Calculated properties

r²SCAN+rVV10 gives the (101) face of melilite-type Be2F7LiNa2 a γ_surf of 0.49 J/m².
r2SCAN predicts that the (103) face of orthorhombic FeGaMgO4 (#74) (remark: may be polar) has a γ_surf of 1.50 J/m².